{"compound": "cubic cesium potassium scandium fluoride Cs2KScF6", "space_group": "Fm-3m", "method": "DFT-r2SCAN", "total magnetic moment per atom [μB per atom]": 0.00}